Simulation summary

Q: What does r2SCAN+rVV10 give for initially bare hexagonal La2O3(0001), after adsorbing 5.8 HBr per nm² (1.20 nm² cell) (remark: a rebuilt layer, which a real surface needn't reach)?
A: The VBM of the upper half of the slab vs. vacuum is -7.18 eV and the conduction band minimum of the slab's upper half relative to vacuum is -3.33 eV.

Task: estimate the RPBE on rescaled rev-vdW-DF2 geometries result for substitutional Nb at a lattice site 4.6 Å below the stepped Ir(211) surface (remark: the same calculation in rev-vdW-DF2 missed its lab check on pure metals).
Answer: ΔE_sub (Nb from Nb(s), Ir to Ir(s)) -1.80 eV

Q: What does PBEsol on HSE06 geometries give for Cl_O-Oᵢ in baddeleyite (ZrO₂) (charge -2, spin 1/2, on the O site with 3 Zr at a mean 2.09 Å, about C1 symmetry, nucleus: Cl with 4 Zr at 2.46 to 2.79 Å and 6 O at 2.52 to 2.81 Å, part of the defect, 2.48 Å from the atom with the most spin) (remark: the isotropic part lacks core polarization; in a test radical the isotropic part was over 25% off the all-electron value)?
A: The isotropic part of the ³⁵Cl hyperfine interaction is -2.22 MHz and the axial part b of the chlorine-35 hyperfine interaction (where A∥ = a + 2b) is -0.33 MHz.

Task: estimate the DD-PBE0 on HSE06 geometries result for W_Hf-Va_O in monoclinic HfO₂ [P2₁/c] (charge -2, spin 1, on the O site with 3 Hf at a mean 2.08 Å, about C1 symmetry, nucleus: O with 3 Hf at 2.05 to 2.12 Å, 3.31 Å from the atom with the most spin) (remark: the ground state is unsure).
Answer: isotropic hyperfine parameter a for ¹⁷O -4.11 MHz, uniaxial hyperfine constant b of the oxygen-17 nucleus (A∥ = a + 2b) -1.49 MHz, ¹⁷O quadrupole coupling constant -0.53 MHz and spin density integrated over the atom's Voronoi cell 0.030 electrons

Q: What does DFT-HSE06 give for Fe_Y in cubic Y₂O₃ (on the Y site with 6 O neighbours at a mean 2.28 Å, net spin 3 μB at charge +2 and 4 μB at charge +1)?
A: The E(2+/1+) - E_VBM is 0.59 eV and the E_CBM - E(2+/1+) is 5.07 eV.

Task: estimate the r2SCAN-D4/SMD//B3LYP-D4 result for the aqueous reaction SiF₃-NHSiH₃ + F⁻ (Si–N cleavage, SiN_x cluster model) (2 further explicit waters, etchant at 1 mol/L, an alternative to the lowest path found, associative path) (remark: this method missed its lab check; ωB97M-V's Si-N barriers are far below those from measured etch rates).
Answer: ΔG‡ at 25 °C (maximum rise in G from the reactants or any prior minimum) 32.0 kJ mol⁻¹

Q: What does RPBE ΔSCF on r2SCAN+rVV10 geometries give for an N atom (bonded to 2 C and Hf, and to Ti of the surface; one of 3 alike) of intact adsorbed Hf(NEtMe)4 on clean TiN(100) surface (coverage 0.56 per nm²) (remark: not checked against measurements; the hole is probably overscreened in this small cell)?
A: The core-level N 1s binding-energy shift (relative to N bonded to 2 C and Hf in gaseous Hf(NEtMe)4, after adding the adsorbate-free surface's work function) is -0.96 eV.

Task: estimate the DFT-r2SCAN result for a vacant N site close to the coherent, pseudomorphic Al₀.₅Ga₀.₅N/GaN(0001) interface (4.1 Å into the Al0.5Ga0.5N from interface 2, the N face, (000-1), of GaN against Al0.5Ga0.5N, at a site bonded to 2 Al + 2 Ga) (remark: one site in one model; one charge is only metastable; the same calculation in HSE06 missed its lab check).
Answer: +3/+2 trap level above the GaN valence band edge -0.20 eV, +3/+1 trap level above the GaN valence band edge -0.20 eV, +2/+1 trap level above the GaN valence band edge -0.20 eV, +1/0 trap level above the GaN valence band edge 2.45 eV and 0/-1 trap level above the GaN valence band edge 2.83 eV

Q: What does DD-PBE0 on HSE06 geometries give for Ga on Mg's site next to Ga on Mg's site in MgO [Fm-3m] (charge +1, spin 1/2, about C2v symmetry, nucleus: Mg with 6 O at 2.05 to 2.13 Å, 4.32 Å from the atom with the most spin, mean of 2 alike) (remark: this charge is never the stable one; the isotropic part lacks core polarization)?
A: The ²⁵Mg isotropic hyperfine coupling constant is -6.34 MHz and the b(²⁵Mg) = (A∥ − a)/2 is -0.31 MHz.

Task: estimate the LC-ωPBE-D3(BJ)/SMD//B3LYP-D4 result for the cleavage of the Si-N bond in Si(NH₂)(OH)₂-N(SiH₃)₂ (Si3N4 cluster model) by aqueous HF in the presence of HCl (3 further explicit waters, etchant at 1 mol/L, its parts already together, associative path) (remark: this method missed its lab check; probably overstates the barrier, as another protonated group would leave first; ωB97M-V's Si-N barriers are far below those from measured etch rates).
Answer: ΔG‡ at 25 °C (maximum rise in G from the reactants or any prior minimum) 20.6 kJ mol⁻¹ and log10 of the pseudo-first-order Eyring rate constant per bond in s⁻¹ at 25 °C and 1 mol/L preassociated etchant 9.2

Task: estimate the r2SCAN+rVV10 with PBEsol's Born charges and ε∞ result for In-substituted SrHfO₃ perovskite (2 In replacing Hf, 1 O vacancy, 8-f.u. cell) (lowest arrangement found, stress-free, space group Pm, pseudocubic axes a ≤ b ≤ c, single domain at 0 K and fixed strain) (remark: not checked against measurements).
Answer: dielectric constant along a between fields of ±1 MV/cm 25.2, induced dipole moment per unit volume along a at 1 MV/cm 2.14 μC/cm2 and a-axis stored energy density U at 1 MV/cm 1.06 J/cm³

Q: What does harmonic transition-state theory on r2SCAN+rVV10//rev-vdW-DF2 give for the reaction Rh(acac)(cod)* → Rh(acac)* + cod* on Rh(211) precovered with 4.5 Si per nm² (1.78 nm² cell, acac: acetylacetonate, cod: 1,5-cyclooctadiene) (remark: the same calculation in rev-vdW-DF2 missed its lab check on clean surfaces' barriers; DFT didn't follow the whole path; the slab's lower magnetic state isn't used; may be too fast, as any rise to the separated fragments isn't counted)?
A: The log10 of the forward rate coefficient in s⁻¹ at 200 °C is 1.6, the log10 of the forward rate coefficient in s⁻¹ at 300 °C is 3.8, the log10 of the forward rate coefficient in s⁻¹ at 400 °C is 5.4 and the log10 of the reaction probability per incident gas molecule at 300 °C is 0.0.

Q: What does DFT-r2SCAN give for O in an interstitial site at the (011) twin boundary of MnP-structured NiSi (one solute atom per 0.66 nm²) (remark: not checked against measurements)?
A: The ΔW_sep per solute atom (Rice-Wang), solute at the most stable site of either fracture surface, negative for embrittlement is -2.40 eV, the change in work of separation per unit area (solute at its most stable site on either fracture surface) is -0.58 J/m2 and the free-surface segregation energy from its most stable form, which pushes one Ni off its site into an interstice, in bulk NiSi (negative if bound) (solute at its most stable site on either fracture surface) is -2.88 eV.

Task: estimate the HSE06 ΔSCF on r2SCAN geometries result for Cd_In in zinc-blende InP (charge -1, atom: P with 3 In at 2.53 Å and 1 Cd at 2.55 Å, 2.5 Å from the defect) (remark: such values missed their lab check, which had only other elements; one k-point can split like atoms by about 0.3 eV).
Answer: P 2p core-level shift relative to the perfect crystal -0.53 eV

Task: estimate the HISS result for AsGaIn≡As• near Al₂O₃ on As-terminated In₀.₅Ga₀.₅As(001) (1.4 Å into the In0.5Ga0.5As from interface 2, the lower As-terminated (001) face of In0.5Ga0.5As against Al2O3, total charge 0, reaction: As-H + H′2 → As-H′ + HH′) (remark: one path at one site in one model; an end point may not be fully relaxed; not checked against measurements).
Answer: product-state energy referenced to the isolated neutral passivated defect and gaseous H₂ 0.16 eV

Task: estimate the HSE06-D3(BJ)//r2SCAN+rVV10 result for the reaction ZrCl2* + F* + HCl(g) → ZrCl3* + HF(g) at a top Zr atom (originally bonded to 6 F; already out on the surface, 6.4 Å from its lattice site) on fluorinated monoclinic ZrO2(-111), with 18.0 F per nm² (in a rebuilt form of the surface, 1.33 nm² cell) (remark: not checked against measurements; the surface has many rebuilt forms, and lower ones may exist; the surface is metastable, as it has a lower form).
Answer: energy of reaction for ligand uptake 0.15 eV